First-principles data

Q: What does DFT-r2SCAN give for Ge substituting for Si in HfSiO4 in I41/amd (1 in 8)?
A: The calculated largest spacing between adjacent energy levels near the Fermi level is 5.926 eV and the calculated E_LUMO − E_HOMO is 5.926 eV.
Experimentally, undoped HfSiO4 (amorphous) has a band gap of 6.0 eV.